| crystal | system | functional | remark | result |
|---|---|---|---|---|
| AlCpCl2 adsorbed on Al-terminated Ni2Al3(10-11) | - | rev-vdW-DF2 | this method missed its lab check | energy of adsorption (negative = exothermic) -2.46 eV; formation energy ΔEf with respect to solid aluminum and gaseous CH₄, HCl and H₂ 1.19 eV |
| ZnEt2 adsorbed on chlorinated α-Al2O3(0001), with 5.1 terminal Cl and 5.1 bridging OH per nm² | coverage 0.73 × 10¹⁴ cm⁻², molecular state | ωB97M-V//r2SCAN+rVV10 | not checked against measurements | adsorption energy, defined as E(adsorbate/surface) − E(surface) − E(free adsorbate) -0.37 eV |
| H₂/GaN(101̄0) adsorption system with a bare substrate | coverage 1.01 × 10¹⁴ cm⁻², molecular state | r2SCAN+rVV10 | not checked against measurements; at best metastable, as a reacted form is lower in r2SCAN+rVV10 | adsorption energy, defined as E(adsorbate/surface) − E(surface) − E(free adsorbate) -0.18 eV |
| Al/Ru-terminated RuAl(110) with adsorbed PF₃ | - | RPBE//rev-vdW-DF2 | the same calculation in rev-vdW-DF2 missed its lab check | energy of adsorption (negative = exothermic) -1.50 eV; formation energy relative to HF(g), PH₃(g) and H₂(g) -2.52 eV |
| Al(C₂H₅)I₂ on Al-terminated D0₂₃-ZrAl₃(110) | - | optB88-vdW//rev-vdW-DF2 | the same calculation in rev-vdW-DF2 missed its lab check; some starts fell apart, so it may be short-lived | energy of adsorption (negative = exothermic) -2.18 eV; formation energy ΔEf with respect to solid aluminum and gaseous CH₄, HI and H₂ -2.94 eV |
| RhCl(PF3)2 adsorbed on Rh(211) precovered with 5.6 Al per nm² | 1.78 nm² cell | rev-vdW-DF2 | this method missed its lab check on clean surfaces; an adsorbed state may be short-lived; it may split as it lands | energy of adsorption (negative = exothermic) -3.88 eV |
| Zr(CH3O)(MeCp)2(CH3) adsorbed on Si-terminated ZrSi2(021) (axes c < a < b) | - | r2SCAN+rVV10//rev-vdW-DF2 | the same calculation in rev-vdW-DF2 missed its lab check | energy of adsorption (negative = exothermic) -1.62 eV; formation energy ΔEf with respect to solid zirconium and gaseous CH₄, H₂O and H₂ 11.06 eV |
| SiMe4 adsorbed on fluorinated bixbyite In2O3(111), with 3.4 bridging F per nm² | coverage 0.56 per nm², intact | RPBE-D3//r2SCAN+rVV10 | not checked against measurements | adsorption energy, defined as E(adsorbate/surface) − E(surface) − E(free adsorbate) -0.50 eV |